- free pair of neutral lithium and fluorine atoms, lowest electronic state found, relative to the separate atoms: scalar-relativistic MP2 (remark: not checked against measurements) pair potential V(r) at r = 0.9 Å 8.205 eV, pair potential V(r) at r = 1 Å 1.937 eV, pair potential V(r) at r = 1.1 Å -1.833 eV, pair potential V(r) at r = 1.2 Å -4.031 eV
- W-for-S substitution in a suspended 2H Janus WSSe monolayer: dielectric-dependent range-separated hybrid r2SCAN (remark: such values missed their lab check) double donor level (2+/+) above Ev -0.22 eV, double donor level (2+/+) below Ec 2.98 eV, ε(+2/+1) − E_vac -6.34 eV, donor level (+/0) above Ev 1.07 eV, donor level (+/0) below Ec 1.70 eV, ε(+1/0) − E_vac -5.05 eV
- amorphous gallium-zinc oxide (1:5 Ga:Zn), Ga atom (with a share of the trapped electrons; neighbours O at 1.84, 1.89 and 1.96 Å; nearest metal Zn at 2.35 Å; 3.86 Å from the defect) at interstitial H (charge -1; as a hydroxyl; nearest metals Zn at 2.4 Å, Zn at 2.4 Å, Zn at 2.4 Å, Ga at 2.9 Å and Zn at 2.9 Å): HSE06 on r2SCAN geometries (remark: such values missed their lab check; a learned potential made the glass; metals trap two of the electrons, and in HSE06 such forms are almost never as stable as charge +1) ⁷¹Ga quadrupolar coupling constant C_Q -26.8 MHz, η (EFG) 0.49
- N(CH3)2* on Al/Sc-terminated Al3Sc(111): rev-vdW-DF2 (remark: this method missed its lab check) formation energy referenced to gas-phase CH4, NH3 and H2 1.10 eV
- decomposition of chemisorbed or physisorbed SiCl3CH3 to surface-bound SiCl2CH3 and Cl on Ni/Si-terminated NiSi(111): harmonic transition-state theory on RPBE//rev-vdW-DF2 (remark: the reactant is unbound in this method, so this means little) log10 k_fwd (s⁻¹) at 200 °C 2.4, log10 k_fwd (s⁻¹) at 300 °C 4.1, log10 k_fwd (s⁻¹) at 400 °C 5.3
- amorphous oxide with a metal composition of In:Ga:Zn = 1:3:2, Zn atom (bonded to 3 O and 1 H; to 3 O without the defect; 1.69 Å from the defect) at interstitial H (charge -1; as H on metal; nearest metals Zn at 1.7 Å, Zn at 1.7 Å, Zn at 2.4 Å, Zn at 3.1 Å and In at 3.1 Å): HSE06 on r2SCAN geometries (remark: such values missed their lab check; a learned potential made the glass; usually not the lowest form at this charge; the sign means little, as η is near 1) nuclear quadrupole coupling constant C_Q of ⁶⁷Zn -15.6 MHz
- Mg_i in amorphous LaAlO3, Fermi level at mid-gap: DD-PBE0 on r2SCAN geometries (remark: not checked against measurements; a learned potential made the glass) ground-state charge state 2 e
- perovskite-type BRh3Sc: r2SCAN + Boltzmann transport with electron-phonon scattering (remark: this method missed its lab check on Hall coefficients for a constant mean free path) ordinary RH at 295 K (low-field limit, negative if electron-like) 3.97 ×10⁻¹⁰ m³/C, phonon-limited μH(295 K) 15 cm²/(V s)